PET-MAD-S 1.6+D3(BJ) (machine-learned potential) predicts that AgAuBr2Cl2 in P-1 (-3% biaxial strain in the (001) plane) has a strain-induced change in total energy of 3.304 meV per atom and an average in-plane stress (tensile positive) of -0.708 GPa.

DFT-PBEsol gives 2H-CSi (+3% shear strain between [1-100] and [0001]) a strain-induced change in total energy of 4.357 meV per atom and a shear stress σ_s of 4.492 GPa.

DFT-PBEsol predicts that SrAl2Te4 in I422 (-2.25% biaxial strain in the (001) plane, other dimensions held) has a strain-induced change in total energy of 6.609 meV per atom and an average in-plane stress (tensile positive) of -1.533 GPa.

vdW-DF-cx gives CaF6Pd in Fm-3m (+1% biaxial strain in the (111) plane) a strain-induced change in total energy of 0.408 meV per atom and an average in-plane stress (tensile positive) of 0.312 GPa.

DFT (r2SCAN) gives ZnAl2SeTe3 in P1 (-2.25% uniaxial strain along [001]) a strain-induced change in total energy of 2.781 meV per atom and a longitudinal stress in uniaxial tension (+) or compression (−) of -1.345 GPa.

r2SCAN+D4 predicts that CaO2 in C2/c (+2% uniaxial strain along [010]) has a strain-induced change in total energy of 2.032 meV per atom and a longitudinal stress in uniaxial tension (+) or compression (−) of 2.663 GPa.

DFT-PBEsol predicts that AgCuMgSnTe4 in I-4 (-1% uniaxial strain along [001]) has a strain-induced change in total energy of 0.248 meV per atom and a longitudinal stress in uniaxial tension (+) or compression (−) of -0.257 GPa.

DFT-PBEsol predicts that ordered Zr0.75Ti0.25O2 in P-43m (+1.6% biaxial strain in the (001) plane, other dimensions held) has a strain-induced change in total energy of 8.752 meV per atom and an average in-plane stress (tensile positive) of 7.823 GPa.

SOGGA predicts that stannite CdCu2Se4Sn in I-42m (-3.6% biaxial strain in the (100) plane) has a strain-induced change in total energy of 11.97 meV per atom and an average in-plane stress (tensile positive) of -2.250 GPa.

DFT (LDA) predicts that Cd4Mg2S3Se3 in P3m1 (+2% biaxial strain in the (0001) plane) has a strain-induced change in total energy of 5.616 meV per atom and an average in-plane stress (tensile positive) of 1.699 GPa.

GFN1-xTB (tight binding) gives ordered PbS0.25Se0.5Te0.25 in R3m (-1.5% biaxial strain in the (11-20) plane) a strain-induced change in total energy of 5.980 meV per atom and an average in-plane stress (tensile positive) of -2.580 GPa.

r2SCAN-L predicts that Cu2HfRb2S4 in C222 (-1.5% uniaxial strain along [001]) has a strain-induced change in total energy of 1.342 meV per atom and a longitudinal stress in uniaxial tension (+) or compression (−) of -1.063 GPa.

DFT-PBEsol gives ordered Sc0.5In0.5N in I41/amd (+0.75% biaxial strain in the (001) plane) a strain-induced change in total energy of 1.150 meV per atom and an average in-plane stress (tensile positive) of 2.240 GPa.

BEEF-vdW gives tiemannite (HgSe) (-2% biaxial strain in the (110) plane) a strain-induced change in total energy of 4.564 meV per atom and an average in-plane stress (tensile positive) of -1.147 GPa.

PET-OMAD-S+D3(BJ) (machine-learned potential) predicts that BeHg2Se5Zn2 in I-4m2 (+2.4% uniaxial strain along [100], other dimensions held) has a strain-induced change in total energy of 3.990 meV per atom and a longitudinal stress in uniaxial tension (+) or compression (−) of 2.313 GPa.

DFT (LDA) gives Nb5S6Ta in P-31m (+2% biaxial strain in the (0001) plane) (remark: doubtful) a strain-induced change in total energy of 11.30 meV per atom.

OFR2 gives SrSbBiO6 in P312 (+3% uniaxial strain along [11-20], other dimensions held) a strain-induced change in total energy of 8.310 meV per atom and a longitudinal stress in uniaxial tension (+) or compression (−) of 5.707 GPa.

CHGNet 0.3.0 (machine-learned potential) gives MgPbS4SnZn in P2/m (+2.4% uniaxial strain along [010], other dimensions held) a strain-induced change in total energy of 2.346 meV per atom and a longitudinal stress in uniaxial tension (+) or compression (−) of 1.329 GPa.

AM05 gives Ca2F2S in P-3m1 (+1.5% shear strain between [0001] and [1-100]) a strain-induced change in total energy of 0.603 meV per atom and a shear stress σ_s of 0.746 GPa.

B3LYP gives Ba2BiO6Os in R-3 (-1.5% uniaxial strain along [1-100]) (remark: not the ground state; doubtful: the cells may differ in a second way, such as a distortion that only some of them made, so their differences needn't come from the stated change) a strain-induced change in total energy of 0.069 meV per atom and a longitudinal stress in uniaxial tension (+) or compression (−) of -0.398 GPa.

PET-OMat-S (machine-learned potential) gives CdS7Zn6 in R3m (+5.4% shear strain between [11-20] and [0001]) a strain-induced change in total energy of 5.071 meV per atom and a shear stress σ_s of 1.397 GPa.

hybrid DFT (HSE06) predicts that C7Mo2Si2Ti3 in R3m (-1.5% biaxial strain in the (0001) plane) has a strain-induced change in total energy of 6.836 meV per atom and an average in-plane stress (tensile positive) of -6.301 GPa.

PET-OMAD-S (machine-learned potential) predicts that Al2As6BGa3 in P3m1 (+1.6% biaxial strain in the (0001) plane) has a strain-induced change in total energy of 5.101 meV per atom and an average in-plane stress (tensile positive) of 2.346 GPa.

DFT (r2SCAN) gives S3Sc2 in R-3c (+0.8% biaxial strain in the (11-20) plane) a strain-induced change in total energy of 1.152 meV per atom and an average in-plane stress (tensile positive) of 1.078 GPa.

r2SCAN+D3(BJ) predicts that BrNTh in P4/nmm (-1.5% biaxial strain in the (001) plane) has a strain-induced change in total energy of 4.125 meV per atom and an average in-plane stress (tensile positive) of -2.027 GPa.

DFT (r2SCAN) predicts that Mg6SSe2Te3 in Pm (-1.2% biaxial strain in the (100) plane) has a strain-induced change in total energy of 1.756 meV per atom and an average in-plane stress (tensile positive) of -0.809 GPa.

DFT (r2SCAN) predicts that 2H-BaNiO3 (-0.75% biaxial strain in the (10-10) plane) has a strain-induced change in total energy of 1.098 meV per atom and an average in-plane stress (tensile positive) of -1.796 GPa.

DFT-PBEsol predicts that ordered In0.6Ga0.4As0.8Sb0.2 in R3m (+1% biaxial strain in the (0001) plane) has a strain-induced change in total energy of 1.895 meV per atom and an average in-plane stress (tensile positive) of 1.097 GPa.

PET-MAD-S 1.6 (machine-learned potential) gives wurtsalt N2ZnZr (+3% biaxial strain in the (0001) plane) a strain-induced change in total energy of 28.30 meV per atom and an average in-plane stress (tensile positive) of 11.70 GPa.

DFT (r2SCAN) gives chalcopyrite CuInTe2 (-3% uniaxial strain along [100]) a strain-induced change in total energy of 3.095 meV per atom and a longitudinal stress in uniaxial tension (+) or compression (−) of -1.049 GPa.

DFT-PBEsol predicts that O3SrTi in R-3 (+3% biaxial strain in the (10-10) plane, other dimensions held) has a strain-induced change in total energy of 19.02 meV per atom and an average in-plane stress (tensile positive) of 7.313 GPa.

PET-OMat-S (machine-learned potential) gives Al4Co in I4/mmm (+1.12% shear strain between [110] and [001]) a strain-induced change in total energy of 0.081 meV per atom and a shear stress σ_s of 0.184 GPa.